With r2SCAN meta-GGA, we obtain for VWN2 in Imm2 a density of states within about 0.2 eV of the Fermi energy of 0.510 states/eV per atom and an average Fermi velocity of 3.963 10⁵ m/s.

Calculations on CeCu2Ge2 in I4/mmm with DFT (PBEsol) (remark: doubtful) yield a density of states within about 0.2 eV of the Fermi energy of 1.268 states/eV per atom and a spin polarization P close to the Fermi level of 72.95 %.